When a zeta-Nb4C3(11-20) slab (4.7 Å slab) is calculated with PBEsol, the surface energy is 3.40 J/m².
We ran WC on P_N (next to 6 Mo) in trigonal ordered W0.25Mo0.75N in P-3m1 (1 out of 16) and found that its density of states within about 0.4 eV of the Fermi level is 0.414 states/eV per atom.